rev-vdW-DF2 predicts that an ordered monolayer of the sulfonic acid C4H10O3S (R-SO3H → RSO3* + H*, R = butyl, H* on a surface anion) on bare GaN(10-10) surface (packing density 3.04 molecules/nm², 1 per supercell) (remark: this kind of calculation missed its lab check) has a film thickness from the topmost atom of the uncoated substrate to the topmost atom of the monolayer, ignoring hydrogen of 5.4 Å. rev-vdW-DF2 gives an ordered monolayer of the thiol C11H25NS (R-SH → RS* + ½ H2, R = 11-aminoundecyl) on bare TiN(100) surface (packing density 4.48 molecules/nm², 2 per supercell) (remark: this kind of calculation missed its lab check) a film thickness from the topmost atom of the uncoated substrate to the topmost atom of the monolayer, ignoring hydrogen of 14.5 Å. rev-vdW-DF2 predicts that an ordered monolayer of the phosphonic acid C6H7O3P (R-PO(OH)2 → RPO3* + H2, R = phenyl) on Rh(111) (clean surface) (packing density 4.02 molecules/nm², 2 per supercell) (remark: this kind of calculation missed its lab check) has a film thickness from the topmost atom of the uncoated substrate to the topmost atom of the monolayer, ignoring hydrogen of 7.1 Å. rev-vdW-DF2 gives an ordered monolayer of the carboxylic acid C13H23F3O2 (R-COOH → RCOO* + ½ H2, R = 12,12,12-trifluorododecyl) on Ta(110) (clean surface) (packing density 3.26 molecules/nm², 1 per supercell) (remark: this kind of calculation missed its lab check; a carboxylate has bent over, and binds through its carbon too) a film thickness from the topmost atom of the uncoated substrate to the topmost atom of the monolayer, ignoring hydrogen of 12.4 Å. rev-vdW-DF2 predicts that an ordered monolayer of the phosphonic acid C18H39O3P (R-PO(OH)2 → RPO3H* + H*, R = octadecyl, H* on a surface anion) on bare RuO<sub>2</sub>(110) surface (packing density 5.1 molecules/nm², 2 per supercell) (remark: this kind of calculation missed its lab check; r2SCAN+rVV10's magnetism here may be an artefact; not every molecule is bonded to the surface; protons moved, so the layer isn't quite the equation's product; without spin, though the layer may be magnetic) has a film thickness from the topmost atom of the uncoated substrate to the topmost atom of the monolayer, ignoring hydrogen of 24.2 Å. rev-vdW-DF2 predicts that an ordered monolayer of the thiol C11H24OS (R-SH → RS* + H*, R = 11-hydroxyundecyl, H* on a surface anion) on clean rutile SnO<sub>2</sub>(110) (packing density 2.33 molecules/nm², 1 per supercell) (remark: this kind of calculation missed its lab check; sensitive to the slab's thickness) has a film thickness from the topmost atom of the uncoated substrate to the topmost atom of the monolayer, ignoring hydrogen of 7.3 Å. rev-vdW-DF2 gives an ordered monolayer of the phosphonic acid C6H2F5O3P (R-PO(OH)2 → RPO3H* + ½ H2, R = pentafluorophenyl) on bare Al(111) (2.9 molecules per nm², 1 per cell) (remark: this kind of calculation missed its lab check) a film thickness from the topmost atom of the uncoated substrate to the topmost atom of the monolayer, ignoring hydrogen of 7.7 Å. rev-vdW-DF2 gives an ordered monolayer of the phosphonic acid C10H6F17O3P (R-PO(OH)2 → RPO3H* + ½ H2, R = 1H,1H,2H,2H-perfluorodecyl) on Ir(111) (clean surface) (packing density 2.24 molecules/nm², 1 per supercell) (remark: this kind of calculation missed its lab check) a film thickness from the topmost atom of the uncoated substrate to the topmost atom of the monolayer, ignoring hydrogen of 11.9 Å. rev-vdW-DF2 gives an ordered monolayer of the thiol C11H24S (R-SH → RS* + H*, R = undecyl, H* on a surface anion) on pristine (10-10) surface of wurtzite ZnO (packing density 4.47 molecules/nm², 3 per supercell) (remark: this kind of calculation missed its lab check) a film thickness from the topmost atom of the uncoated substrate to the topmost atom of the monolayer, ignoring hydrogen of 13.1 Å.